HfO2 on InGaZn4O7 (both amorphous), O vacancy with added NH (charge +6; 1.6 Å into the amorphous InGaZn4O7 from the interface; nearest its centre are O at 1.7 Å, O at 1.8 Å and H at 1.9 Å) in a stack by PBEsol on HSE06 geometries (remark: atoms' shifts narrowly missed their lab check; one small model of the interface; includes a wider rearrangement of the stack; an unsure alignment; atoms move off their sites; the passivant doesn't stay bonded at the defect) => defect-induced initial-state Zn 2p CLS of a single atom at 2.8 Å from the centre of the defect 0.11 eV, defect-induced initial-state O 1s CLS of a single atom at 2.9 Å from the centre of the defect -0.04 eV, defect-induced initial-state Ga 2p CLS of a single atom at 3.3 Å from the centre of the defect 0.42 eV, defect-induced initial-state O 1s CLS of a single atom at 3.5 Å from the centre of the defect 0.11 eV, defect-induced ΔEB(Zn 2p) (initial state, averaged over 2 atoms 3.7 Å from the defect center) -0.01 eV, defect-induced initial-state O 1s CLS of a single atom at 3.8 Å from the centre of the defect 0.85 eV
α-cristobalite SiO2(101) with 4.9 single silanols per nm², O atom (in C4H13N2O3Si; bonded to H and O; accepting an H bond from O, donating an H bond to O) of the adsorbed product of the step O-SiH(NMe2)2* + O3 → O-SiH(NMe2)(NMeCH2-OOOH)* (earlier: SiH(NMe2)3 binds at O-H and loses NMe2 as HNMe2), coverage 0.61 per nm² by r2SCAN ΔSCF on r2SCAN+rVV10 geometries (remark: its lab check passed, but had no case like this; the product may have lower forms) => initial-state component of the O 1s binding energy shift with respect to the substrate line 1.78 eV